Calculated properties

rubidium bismuth neptunium selenide (Rb2BiNpSe4) (P2/m) was studied in r²SCAN+rVV10, where its electron effective mass equals 0.37 m_e.
cerium thorium sulfide (Ce2ThS5) (Pnma) was studied in r²SCAN shifted to the HSE06 gap, where its refractive index at 589 nm (along a) equals 2.65, its refractive index at 589 nm (along b) equals 2.75 and its refractive index at 589 nm (along c) equals 2.64.